First-principles data

Compound  Space group  System  Theory  Result
TiFeIrIn(100) surface  F4̄3m  FeIr-terminated, with TiIn beneath and, on the other side, TiIn-terminated, with FeIr beneath  r²SCAN  mean surface energy 2.02 J/m²; mean tensile surface stress averaged over directions 2.8 N/m
La2W2O9  P-1  self-trapped electron  r²SCAN  trapping energy 0.61 eV; level below conduction band 1.48 eV; distortion energy 0.87 eV; hopping barrier 0.29 eV